Simulation summary

compound, symmetry, theory, unscreened plasma frequency [eV], √⟨v_F²⟩ [×10⁵ m/s], ρλ [×10⁻¹⁶ Ω m²], smallest principal plasma frequency [eV], plasma frequency along the direction where it is highest [eV], ρλ product along the best axis [×10⁻¹⁶ Ω m²]
Co7 Ga2 Y3, "R-3m, no. 166", r2SCAN, 1.83, 1.79, 28.5, 1.79, 1.92, 27.5